[RPBE] Zr diffusion along the coincidence interface of Cu(111) with N-terminated TiN(111), matched at 4:3 surface cells, rotated by 30°, TiN strained by -2.4% and -2.4% (remark: the same calculation in r2SCAN missed its lab check; an idealized interface; may depend on the cell's width): segregation energy referenced to the solute's lowest-energy site in bulk Cu (negative values favor segregation) = -2.96 eV
[GGA-PBEsol] cobalt grain-boundary diffusion along the CSL Σ5 (210)[001] symmetric tilt boundary in face-centred cubic copper (remark: the same calculation in r2SCAN missed its lab check): segregation energy referenced to the solute's lowest-energy site in bulk Cu (negative values favor segregation) = 0.01 eV